* amorphous InZnO_x (In/Zn = 1/2), hydroxyl's O at interstitial H (charge +1): r2SCAN with a full core hole (remark: such values missed their lab check; a learned potential made the glass; some sites aren't minima in HSE06; some sites include a lasting rearrangement of the glass) site-averaged oxygen K-edge X-ray absorption onset for the 9 atoms bound to 1 indium and 2 zinc (taken at 0.25 Mb after 1 eV broadening and calibration to the experimental peak of ZnO) 533.37 eV, mean O K-edge NEXAFS onset of the 6 sites having 3 Zn as bonded neighbours (threshold of 0.25 Mb, spectra broadened by 1 eV and calibrated to the experimental peak of ZnO) 533.61 eV, O K-edge NEXAFS centroid position (528 to 548 eV, broadened by 1 eV, energy axis calibrated on the experimental ZnO peak, mean of 27 absorbing sites) 539.46 eV, min E$_{centroid}$ across 27 sites for O K-edge XAS (528–548 eV, 1 eV broadening, calibrated on the measured ZnO peak) 539.08 eV, O K-edge XANES centroid energy (max. of 27 sites, range 528–548 eV, broadening 1 eV, calibrated to the expt. ZnO peak) 539.97 eV, 1σ spread of the O K-edge absorption centroid over 27 sites 0.26 eV
* wurtzite GaN (P63mc), Ca on Ga's site next to Ca on Ga's site, in its lowest form at each charge: HSE06 (remark: the pair may not be bound; not checked against measurements) (-1/-2) double acceptor level above the valence band 1.27 eV, pressure coefficient of the energy separation from the VBM up to the (-1/-2) level 3 meV/GPa, rate of change with pressure of E$_C$ − E$_T$ for the (-1/-2) level 36 meV/GPa
* corundum (Al$_2$O$_3$), O-site C next to an O vacancy defect (C$_{\mathrm{O}}$–Vac$_{\mathrm{O}}$), spin magnetic moments of 1 and 0 μB in charge states +3 and +2, respectively: HSE06 (remark: it has rearranged away from the named sites; one charge is never the lowest (negative U); such barriers missed their lab check, and real ones can be far lower) classical hole trapping barrier from configuration-coordinate potential energy curves, defect charge +2 before capture 0.08 eV, hole capture barrier from Marcus theory (initial charge state +2) 0.06 eV
* unsupported 8-cation-layer Hf$_{0.5}$Zr$_{0.5}$O$_2$ (100) slab cleaved from the centrosymmetric orthorhombic Pbcn phase, clean slab, Hf and Zr on alternating planes, indexed to a 4.9 × 5.7 × 5.2 Å bulk cell: r2SCAN+rVV10 (remark: not checked against measurements; it may have no barrier to the lower form; only metastable) γ$_{surf}$ (mean of both faces) 2.26 J/m2, excess energy over the monoclinic bulk crystal (space group P21/c) 654.2 meV per cation, ΔE above the lowest-energy configuration found for the same film 35 meV per cation, vacuum-level difference ΔE$_{vac}$ between the two sides (absolute value) 0.00 eV
* bare m-ZrO$_2$($\bar{1}$11) surface, ligand transfer O* + CF4 → O-CF3* + F*, which hands F to a top Zr atom (originally bonded to 6 O), lateral cell area of 1.33 nm²: r2SCAN+rVV10 (remark: a lower form of the product was probably missed) equilibrium length of the newly formed F-Zr bond in the optimized product structure 1.93 Å, equilibrium length of the newly formed C-O bond in the optimized product structure 1.32 Å
* AlH(CH3)2Cl adsorbed on Al/Ru-terminated RuAl(110): r2SCAN+rVV10//rev-vdW-DF2 (remark: the same calculation in rev-vdW-DF2 missed its lab check; some starts fell apart, so it may be short-lived; the slab's lower magnetic state isn't used) formation energy relative to Al(s), CH$_4$(g), HCl(g) and H$_2$(g) -2.27 eV
* AlN (P63mc), interstitial N at the threading edge (a-type) dislocation, Burgers vector 1/3⟨11-20⟩, line along [0001], glide plane (1-100), core structure: 4 ring, one defect per 10.0 Å of line: r2SCAN (remark: this method missed its lab check in Si; may include the metastable core's own relaxation) dislocation binding energy for a Fermi level 0.56 eV above the valence band maximum, positive if attractive 4.10 eV, dislocation binding energy for a Fermi level 3.09 eV above the valence band maximum, positive if attractive 5.35 eV
* beta-Ga$_2$O$_3$ (No. 12), Ga-site Li next to Ga-site Li (Li$_{\mathrm{Ga}}$–Li$_{\mathrm{Ga}}$), 0 charge state, on the gallium site with 4 oxygen neighbors between 1.84 and 1.87 Å: r2SCAN O Bader charge (mean of 4 atoms, 1.8 Å from defect centre) -0.71 e, O Bader charge (mean of 2 atoms, 2.2 Å from defect centre) -1.31 e, Ga Bader charge (mean of 4 atoms, 3.5 Å from defect centre) 1.90 e, O Bader charge (mean of 2 atoms, 3.6 Å from defect centre) -1.34 e, Ga Bader charge (mean of 2 atoms, 4.1 Å from defect centre) 1.99 e